Simulation summary

HSE06 on r²SCAN geometries gives an O atom (bonded to 1 In and 2 Ga; 2.52 Å from the defect) at an O vacancy holding one H (charge +1; as H on metal; the missing O was bonded to 3 Ga; nearest metals Ga at 1.7 Å, Ga at 2.0 Å, Ga at 2.3 Å, Ga at 3.3 Å and In at 3.5 Å) in amorphous In-Ga oxide (In:Ga = 1:1) (remark: such values missed their lab check; a learned potential made the glass) a quadrupole coupling C_Q of ¹⁷O of 6.11 MHz.
LAK on r²SCAN geometries predicts that an O atom (bonded to 2 In and 1 Ga; 2.90 Å from the defect) at an O vacancy (charge 0; the missing O was bonded to 2 In and 1 Ga; nearest metals Ga at 1.5 Å, In at 1.8 Å, In at 2.3 Å, Ga at 3.4 Å and Ga at 3.4 Å) in non-crystalline In-Ga oxide of metal composition In:Ga = 1:2 (remark: such values missed their lab check; a learned potential made the glass) has a quadrupole coupling C_Q of ¹⁷O of 4.53 MHz.